Calculated properties

Formula & Method & Remark & Minimum Ga-Ga distance [Å] & min. Ga–O distance, d_min [Å] & Minimum O-O distance [Å] \\
\hline
(311) TB in β-Ga2O3 & DFT (r2SCAN) & a lower structure may exist & 2.91 & 1.80 & 2.49 \\